With HSE06 ΔSCF on r2SCAN+rVV10 geometries, we obtain for a surface Cu atom (bonded to O, and to O of the adsorbate; 0.6 Å below the adsorbate-free surface's top heavy atom) beside intact adsorbed HCOOH on Cu2O(111) (clean surface) (coverage 0.81 × 10¹⁴ cm⁻²) (remark: its lab check passed, but had no case like this; another termination may be more stable; the surface is metastable, as it has a lower form; partly dissociated, with a bond stretched by over 18%; includes a rearrangement of the slab; less sure for a transition metal in a compound) a core-level Cu 2p3/2 binding-energy shift (relative to the substrate's own line) of 0.20 eV.